DFT results

compound  case  theory  nearest Rh neighbour distance from the C solute [Å]  Bader charge of the C solute [e]  volume of the Voronoi polyhedron around the C solute [Å^3]
C segregated at the Σ5 (310)[001] symmetric tilt grain boundary in fcc Rh  most stable site, one solute atom per 0.91 nm²  r2SCAN  1.96  -0.52  9.8